Calculated properties

When the reaction of Ni(CH$_2$CHCH$_2$)$_2$ with HBr to form Ni(CH$_2$CHCH$_2$)Br and CH$_3$CHCH$_2$ in the gas phase is calculated with ωB97X-D3(BJ), the Ni-Br distance (new bond in the first product) is 2.21 Å, the Ni-Br Mayer bond order (new bond in the first product) is 0.92, the Hirshfeld charge on the Ni in the first product is 0.14 e, the H-C distance (new bond in the second product) is 1.10 Å and the H-C Mayer bond order (new bond in the second product) is 0.96.